DFT results

Mg3NpO6 (R-3) | r2SCAN+U | minimum Mg–O interatomic distance: 2.02 Å | minimum Np–O interatomic distance: 2.05 Å
tetragonal Ti$_5$MnRh$_4$ (P4/mmm, no. 123) | r²SCAN | minimum Ti–Mn interatomic distance: 2.55 Å | minimum Ti–Rh interatomic distance: 2.62 Å